When gaseous CrF3⁺ (triplet, cation of: chromium trifluoride) is calculated with ωB97X-D3(BJ), the zero-point vibrational energy is 0.203 eV.

When a missing N atom (v_N) in beta-N4Si3 (charge +2, spin 1/2, on the N site with 3 Si at a mean 1.73 Å, about Cs symmetry, nucleus: N with 3 Si at 1.68 to 1.76 Å, 1.68 Å from the atom with the most spin, mean of 2 alike) is calculated with DD-PBE0 on HSE06 geometries (remark: this charge is never the stable one), the a_iso(¹⁴N) is 12.8 MHz, the dipolar hyperfine coupling T of ¹⁴N (A∥ = A_iso + 2T) is 2.21 MHz, the ¹⁴N nuclear quadrupole coupling constant is -1.96 MHz and the Voronoi spin population of the atom is 0.044 electrons.

We ran rev-vdW-DF2 on an ordered monolayer of the thiol C11H24S (R-SH → RS* + H*, R = undecyl, H* on a surface anion) on pristine α-Al2O3(0001) (5.11 molecules/nm², 1 per cell) (remark: this kind of calculation missed its lab check) and found that its d_SAM (top uncoated-surface atom to top adsorbate atom, excl. H) is 15.1 Å.

When the reaction NH3(g) → NH2* + H* (dissociative adsorption; NH2 goes to the Si atom and H to the Ge atom) at the two atoms of one dimer (bare Si and bare Ge) on Si(001)-(2×1):H surface, apart from the reacting sites (2.36 nm² surface cell) is calculated with r2SCAN+rVV10 (remark: not checked against measurements), the adsorption energy before reaction (negative if bound) is -1.46 eV and the energy of the product relative to the separated reactants is -2.09 eV.

We ran harmonic transition-state theory on rev-vdW-DF2 on CH3OH* dissociation to CH2OH* and H* on the Mo(110) surface at a Cp precoverage of 2.3 nm⁻² (surface cell area 1.75 nm²) (remark: this method missed its lab check on clean surfaces' barriers) and found that its log10(kf/s⁻¹) at 200 °C is 6.2, its log10(kf/s⁻¹) at 300 °C is 7.3, its log10(kf/s⁻¹) at 400 °C is 8.1 and its base-10 logarithm of the per-site reverse rate constant in s⁻¹ at 300 °C and unit coverages is 2.2.

We ran HSE06-D3(BJ)//r2SCAN+rVV10 with a CCSD(T) cluster correction on the etch step (*O)SiF3 + HF(g) + H2O(g) → *OH + H2O(g) + SiF4(g) (HF breaking the last Si-O back bond, with H2O as the proton's relay; once the site has reacted with 1 HF) on α-quartz SiO2(0001) with a surface F density of 9.7 nm⁻² (1.44 nm² surface cell) (remark: r2SCAN+rVV10 missed its lab check on barriers; a higher saddle may lie on the way; the saddle covers only a later part of the step) and found that its activation energy Ea with respect to the adsorbed reactant state is 1.15 eV, its transition-state energy relative to the separated reactants is 0.51 eV and its overall activation energy (maximum energy rise from any state to any later state, desorption included) is 1.15 eV.

We ran LAK on r2SCAN geometries on a Zn atom (neighbours O at 1.90, 1.94, 1.97 and 2.01 Å; nearest metal Ga at 2.67 Å; 2.49 Å from the defect) at interstitial H (charge +1; as a hydroxyl; nearest metals Zn at 2.3 Å, Zn at 2.5 Å, In at 2.7 Å, Ga at 2.9 Å and Ga at 3.0 Å) in amorphous multicomponent oxide with In, Ga and Zn cations in a mole ratio of 2:2:1 (remark: such values missed their lab check; a learned potential made the glass; includes a lasting rearrangement of the glass) and found that its ⁶⁷Zn quadrupolar coupling constant C_Q is -22.9 MHz and its quadrupolar asymmetry parameter ηQ is 0.38.

When a Ga atom (bonded to 4 O; 3.80 Å from the defect) at interstitial H (charge +1; as a hydroxyl; nearest metals Ga at 2.3 Å, Ga at 2.3 Å, Ga at 2.8 Å, Ga at 2.8 Å and Ga at 3.2 Å) in Ga2O3 in the amorphous phase is calculated with DFT (r2SCAN) (remark: not checked against measurements; a learned potential made the glass; without the cell's charged background, about 0.2 eV higher per unit of positive charge; with the core hole its sign may differ), the Ga 1s binding energy shift without final-state effects, relative to the Ga average in the defect-free film is 0.38 eV and the Ga 1s binding energy shift without final-state effects, relative to the same atom in the absence of the defect is 0.19 eV.

We ran r2SCAN+rVV10 on the reaction HCl(g) → Cl(surface) + 1/2 H2(g) on Ag(100) surface carrying 0.8 adsorbed chlorine atoms per nm², with no termination before adsorption (1.33 nm² surface cell) (remark: this method missed its lab check) and found that its mean energy of reaction for building up this coverage from zero is -1.21 eV.

We ran ωB97M-V//ωB97X-D3(BJ) on the gas-phase dissociation RuI(CO)2⁺ → RuI(CO) + CO⁺ (remark: not checked against measurements; a ground state's spin is unsure) and found that its dissociation energy (T = 0 K) is 7.83 eV.

When the aqueous cleavage of the Sn-O bond of Sn(OH)3-OSn(OH)3 (a cluster model of SnO2) by acid hydrolysis with H3O⁺ (4 further explicit waters, etchant at 1 mol/L, hydrolysis) is calculated with ωB97M-V/SMD//B3LYP-D4 (remark: this method missed its lab check; includes the metal's uptake of water; the metal may hold too few waters; forms with a further bridge, which can be much lower, were left out), the electronic energy of the reactant complex relative to the isolated reactants is -168.5 kJ/mol, the ZPE-uncorrected electronic energy of the Sn–O scission saddle point relative to the separated-reactant limit is -128.0 kJ/mol and the relative electronic energy of the product complex (separated reactants set to zero) is -153.6 kJ/mol.

When the reaction SiPh(OMe)3 → C9H13O3Si* + H* (by C-H scission, with the H going to the surface's N; SiPh(OMe)3 = trimethoxy(phenyl)silane) on TiN (100), bare (cell footprint 1.16 nm², gas pressure set to 10 Pa) is calculated with transition-state theory on optB88-vdW//r2SCAN+rVV10 (remark: r2SCAN+rVV10 missed its lab check on sticking probabilities; crowded by its periodic images; the product can fall back, so it assumes a further step that takes 1 s; with estimated vibrations), the lg(r_net / s⁻¹) per site, competing pathways excluded, T = 150 °C is -11.7, the lg(r_net / s⁻¹) per site, competing pathways excluded, T = 250 °C is -9.0, the lg(r_net / s⁻¹) per site, competing pathways excluded, T = 350 °C is -8.1 and the lg(r_net / s⁻¹) per site, competing pathways excluded, T = 450 °C is -9.1.

When P42/nmc tetragonal Hf0.5Zr0.5O2, Al on 6.25% of cation sites, compensating O vacancies on 1.56% of O sites (in-plane cell vectors of the polar phase's (001) plane scaled by -2% biaxial strain, own orientation of lowest energy, one special quasi-random Hf15Zr15Al2O63 cell) is calculated with r2SCAN+rVV10, the average volume per cation is 32.17 Å^3 and the average in-plane normal stress, (σ1 + σ2)/2, tension positive is -8.4 GPa.

When the reaction PH3(g) → PH2* + H* (dissociative adsorption; PH2 goes to the Si rest atom and H to the Si adatom) at an adatom and the nearest rest atom (bare Si and bare Si) on clean Si(111)-2×2 adatom surface (1.54 nm² surface cell) is calculated with transition-state theory on rev-vdW-DF2//r2SCAN+rVV10 (remark: r2SCAN+rVV10 missed its lab check on barriers; the path was followed in a higher electronic state), the lg(r/s⁻¹) per free surface site, gas → TS, 1 Torr, 400 °C is 3.5, the lg(r/s⁻¹) per free surface site, gas → TS, 1 Torr, 600 °C is 3.2, the lg(r/s⁻¹) per free surface site, gas → TS, 1 Torr, 800 °C is 3.0 and the lg(r/s⁻¹) per free surface site, gas → TS, 1 Torr, 1000 °C is 2.9.

When an O atom (bonded to 2 Ga and 1 Zn; to 2 Ga and 2 Zn without the defect; 3.54 Å from the defect) at interstitial H (charge -1; as H on metal; nearest metals Ga at 1.6 Å, Zn at 1.8 Å, Zn at 2.8 Å, Ga at 2.9 Å and Ga at 2.9 Å) in amorphous GaZnO_x (Ga/Zn = 1/2) is calculated with HSE06 on r2SCAN geometries (remark: such values missed their lab check; a learned potential made the glass; usually not the lowest form at this charge; the sign means little, as η is near 1), the C_Q(¹⁷O) is 2.63 MHz.

When the reaction O-H* + HfCp2Cl2 → O-Hf(C5H5)Cl2* + CpH (with further changes of bonds; HfCp2Cl2 = dichlorobis(cyclopentadienyl)hafnium) on amorphous TiO2 surface with an OH density of 4.1 nm⁻² (1.46 nm² supercell) is calculated with r2SCAN+rVV10 (remark: one patch of a glass that a learned potential made; other bonds change too), the bond distance of the new Hf-O bond in the final state is 2.13 Å.

We ran r2SCAN+rVV10//rev-vdW-DF2 on Ni(PF3)3(ads) on NiSi(111) with Ni/Si termination (remark: the same calculation in rev-vdW-DF2 missed its lab check) and found that its E_form using solid Ni and HF, PH3 and H2 gases as references is -7.70 eV.

We ran DFT (r2SCAN) on an O vacancy occupied by a single H atom in amorphous In-Ga-Zn-O (In:Ga:Zn = 3:1:1) (defect charge +1, H bridging Ga and In at 1.74 and 1.91 Å respectively, H to nearest O 2.52 Å) (remark: a learned potential made the glass; this method's wavenumbers just missed their lab check) and found that its highest hydrogen mode frequency, harmonic is 1494 1/cm and its Bader net charge on hydrogen is -0.47 e.

When the ligand transfer F* + TiCl4 → Cl* + TiFCl3, which hands Cl to a top Hf atom (originally bonded to 5 F and 1 O) on non-crystalline HfO2 with 6.7 F atoms per square nanometre (1.19 nm² surface cell) is calculated with transition-state theory on r2SCAN+rVV10 (remark: this method missed its lab check on barriers; a higher saddle may lie on the way; a lower path may exist; a more strongly bound state lies off this path; much of the barrier may be the way back from a partly reacted state; one patch of a glass that a learned potential made; the barrier may be largely the molecule's release from another site; the products lie above the transition state; the surface is metastable, as it has a lower form), the log10(k/s⁻¹) from the adsorbed state at 150 °C is 3.1, the log10(k/s⁻¹) from the adsorbed state at 250 °C is 5.0 and the log10(k/s⁻¹) from the adsorbed state at 350 °C is 6.4.

We ran DFT (r2SCAN) on In in I4/mmm (body-centred tetragonal structure, in tension along [001], other stresses relaxed) (remark: in r2SCAN the structure is unstable, or nearly so, even before it's strained) and found that its stored elastic energy at 30% elongation is 105.3 meV/atom, its stored elastic energy at 32.5% elongation is 120.9 meV/atom, its stored elastic energy at 35% elongation is 136.9 meV/atom, its stored elastic energy at 37.5% elongation is 153.0 meV/atom, its stored elastic energy at 40% elongation is 169.2 meV/atom and its stored elastic energy at 42.5% elongation is 185.4 meV/atom.

When Ce-substituted HfO2 with the tetragonal P42/nmc structure and an Ce cation fraction of 6.25% (in-plane cell vectors of the polar phase's (111) plane scaled by +2% biaxial strain, own orientation of lowest energy, one special quasi-random Hf30Ce2O64 cell) is calculated with r2SCAN+rVV10 (remark: the tetragonal cell is distorted, and is tetragonal only on average), the crystal density is 10.192 g/cc and the effective frequency of the polar phonons is 275 1/cm.

When the reaction O(g) → O(surface) on Ru(10-10) surface carrying 13.1 adsorbed oxygen atoms per nm², with no termination before adsorption (0.92 nm² surface cell) is calculated with rev-vdW-DF2//r2SCAN+rVV10 (remark: r2SCAN+rVV10 missed its lab check; r2SCAN+rVV10's magnetism here may be an artefact), the mean energy of reaction for building up this coverage from zero is -5.47 eV.

We ran RPBE on the lanthanum oxide La2O3 in P-3m1 (A-type structure, in tension along [10-10], other stresses relaxed) (remark: not checked against measurements) and found that its engineering tensile strain at peak stress is 25 %.

We ran DD-RSH-CAM on a Fe interstitial (Fe_i) in gallium phosphide GaP (remark: a lower state may be missing; a less sure level; less sure for a partly filled d or f shell; this method missed its lab check) and found that its (+2/+1) level relative to the valence band maximum is 1.08 eV and its (+2/+1) level's depth below the conduction band minimum is 1.24 eV.

When rutile TiO2 with 2 Bi for Ti and 1 O vacancy in 16 formula units (lowest arrangement found, stress-free, space group Cm) is calculated with r2SCAN+rVV10 (remark: not checked against measurements; the rutile cell can't hold a distortion that may lower it), the effective coordination number of Ti is 5.7, the greatest distance of any Ti atom from its ideal site is 0.36 Å and the greatest distance of any O atom from its ideal site is 0.30 Å.

We ran ωB97M-V/C-PCM//B3LYP-D4 on F⁻-assisted hydrolysis of the Si–N bond in the silicon nitride cluster model Si(OH)3-N(SiH3)2 in aqueous solution (3 additional explicit water molecules, 1 M etchant, direct pathway without adduct formation) (remark: this method missed its lab check) and found that its G(reactant complex) − G(separated reactants) at 25 °C is -1.9 kJ/mol, its G(TS) − G(separated reactants) at 25 °C for forming Si-O, breaking Si-N and transferring H is 92.3 kJ/mol and its Gibbs free energy of the product complex relative to the separated reactants at 25 °C is -18.6 kJ/mol.

When a Zn atom (bonded to 4 O; 3.72 Å from the defect) at an O vacancy (charge +2; the missing O was bonded to 1 In and 3 Zn; nearest metals Zn at 1.9 Å, In at 2.6 Å, Zn at 2.7 Å, Zn at 2.7 Å and Zn at 3.1 Å) in amorphous In-Zn oxide (In:Zn = 1:3) is calculated with DFT (r2SCAN) (remark: such values missed their lab check; a learned potential made the glass; the sign means little, as η is near 1), the ⁶⁷Zn quadrupolar coupling constant C_Q is -18.5 MHz and the quadrupolar asymmetry parameter ηQ is 0.96.

When a missing Si atom (v_Si) in O4SiZr in I41/amd (charge -3, spin 1/2, about Cs symmetry, nucleus: Zr with 8 O at 1.91 to 2.37 Å, 4.52 Å from the atom with the most spin) is calculated with hybrid DFT (HSE06) (remark: this charge is never the stable one; the isotropic part is numerically unsure by about 3 MHz; the isotropic part lacks core polarization), the ⁹¹Zr isotropic hyperfine coupling constant is -3.18 MHz.

We ran LDA on r2SCAN+rVV10 geometries on the 180° domain wall on (110) in tetragonal KNbO3 (at -3% biaxial strain across the polar axis) (remark: not checked against measurements) and found that its domain wall formation energy per unit area is 48.8 mJ/m².

When the gas-phase reaction Zr(NMe2)3(OMe) → Zr(NMe2)3 + OMe is calculated with a collision-limit estimate on ωB97M(2)//PBE0-D3(BJ) (remark: not checked against measurements), the upper-bound log10 k(p→∞) at 200 °C, with k in s⁻¹ is -35.1, the upper-bound log10 k(p→∞) at 300 °C, with k in s⁻¹ is -25.7 and the upper-bound log10 k(p→∞) at 400 °C, with k in s⁻¹ is -19.1.

When the gas-phase reaction MoOCl4 + SiH(OSiH3)3 → MoO(Si(OSiH3)3)Cl3 + HCl (second reactant: a molecular model of a hydride; surface modeled: silica) is calculated with transition-state theory with Eckart tunneling on ωB97M-V//ωB97X-D3(BJ) (ωB97X-V for some structures) (remark: not checked against measurements), the log10 of the fraction of collisions leading to reaction at 100 °C (high-pressure limit) is -20.3, the log10 of the fraction of collisions leading to reaction at 200 °C (high-pressure limit) is -17.2, the log10 of the fraction of collisions leading to reaction at 300 °C (high-pressure limit) is -15.2 and the log10 of the fraction of collisions leading to reaction at 400 °C (high-pressure limit) is -13.7.

We ran r2SCAN+rVV10 on the reaction (O)2Sn(NMe2)2* + H2O → (O)2Sn(NMe2)(OH)* + HNMe2 (co-reactant's ligand exchange; following O-H* + Sn(NMe2)4 → O-Sn(NMe2)3* + HNMe2 and then O-H* + O-Sn(NMe2)3* → (O)2Sn(NMe2)2* + HNMe2; the grafted Sn is bonded to two O of the surface) on hydroxylated rutile SnO2(110) with 4.7 on-top OH and 4.7 bridging OH per square nanometre (1.29 nm² surface cell) (remark: sensitive to the slab's thickness; the starting fragment isn't quite the equation's) and found that its Bader charge of reacting Sn (TS) is 2.33 e, its Bader charge of reacting N (TS) is -1.21 e, its Bader charge of reacting O (TS) is -1.21 e and its Bader charge of reacting H (TS) is 0.57 e.